Simulation summary

B3 AlSb; r²SCAN+rVV10; cv at 298 K 0.305 J g⁻¹ K⁻¹
orthorhombic KNH2SO3 [Pbcm, #57]; r2SCAN; cv at 298 K 0.834 J g⁻¹ K⁻¹
rhombohedral K3SbSe4 [R3c, #161]; r²SCAN+rVV10; cv at 298 K 0.347 J g⁻¹ K⁻¹
triclinic MnNb4O12 [P1, #1]; r²SCAN+U; cv at 298 K 0.506 J g⁻¹ K⁻¹
orthorhombic TlSCN [Pbcm, #57]; r2SCAN; cv at 298 K 0.302 J g⁻¹ K⁻¹
rhombohedral CsNbF6 [R-3, #148]; r2SCAN; cv at 298 K 0.495 J g⁻¹ K⁻¹
trigonal ZrP2O6F2 [P-3m1, #164]; r²SCAN+rVV10; cv at 298 K 0.630 J g⁻¹ K⁻¹
monoclinic SrNbF7 [P21/m, #11]; r2SCAN; cv at 298 K 0.591 J g⁻¹ K⁻¹
monoclinic Na4Cd2Si3O10 [C2/c, #15]; r2SCAN; cv at 298 K 0.616 J g⁻¹ K⁻¹
K2MnP2S6 [P21/c]; r²SCAN+rVV10; cv at 298 K 0.618 J g⁻¹ K⁻¹
SrCaCr2O8 [I-4m2]; r2SCAN; cv at 298 K 0.611 J g⁻¹ K⁻¹
orthorhombic CsYZnTe3 [Cmcm, #63]; r²SCAN+rVV10; cv at 298 K 0.218 J g⁻¹ K⁻¹
rhombohedral TlErS2 [R-3m, #166]; r²SCAN+rVV10; cv at 298 K 0.217 J g⁻¹ K⁻¹
trigonal BaZnSnF6 [P3, #143]; r2SCAN; cv at 298 K 0.467 J g⁻¹ K⁻¹
Ba2Ag2HfSe5 [C2/m]; r²SCAN+rVV10; cv at 298 K 0.228 J g⁻¹ K⁻¹
wurtzite BeSe [P63mc, #186]; r2SCAN; cv at 298 K 0.449 J g⁻¹ K⁻¹
trigonal BiGaTeO6 [P312, #149]; r2SCAN; cv at 298 K 0.338 J g⁻¹ K⁻¹
Ba2Mn2O5 [Pbam]; r²SCAN+U; cv at 298 K 0.402 J g⁻¹ K⁻¹
monoclinic MoSeCl3 [C2/c, #15]; r²SCAN+U+rVV10; cv at 298 K 0.409 J g⁻¹ K⁻¹
BiInGa2S6 [C2/c]; r2SCAN; cv at 298 K 0.348 J g⁻¹ K⁻¹
LaAuO3 [Pbcm]; r2SCAN; cv at 298 K 0.262 J g⁻¹ K⁻¹
orthorhombic ZnInCrS4 [Imma, #74]; r2SCAN; cv at 298 K 0.436 J g⁻¹ K⁻¹
La2O2(CN2) [P-3m1]; r2SCAN; cv at 298 K 0.379 J g⁻¹ K⁻¹
monoclinic KDy2Cl7 [P21/c, #14]; r²SCAN+rVV10; cv at 298 K 0.385 J g⁻¹ K⁻¹
trigonal In2VTe4 [P-3m1, #164]; r²SCAN+rVV10; cv at 298 K 0.213 J g⁻¹ K⁻¹
LiNbO2 [R3m]; r2SCAN; cv at 298 K 0.561 J g⁻¹ K⁻¹
calcite-type FeBO3; r²SCAN+U; cv at 298 K 0.674 J g⁻¹ K⁻¹
monoclinic Sb2F7 [P21/m, #11]; r²SCAN+rVV10; cv at 298 K 0.504 J g⁻¹ K⁻¹
gamma-ZnCl2; r²SCAN+rVV10; cv at 298 K 0.509 J g⁻¹ K⁻¹
tetragonal Rb3Mn2Cl7 [I4/mmm, #139]; r²SCAN+U+rVV10; cv at 298 K 0.469 J g⁻¹ K⁻¹
cubic TaMnCoAl [F-43m, #216]; r2SCAN; cv at 298 K 0.273 J g⁻¹ K⁻¹
CeSiBO5 [P31]; r²SCAN+U; cv at 298 K 0.476 J g⁻¹ K⁻¹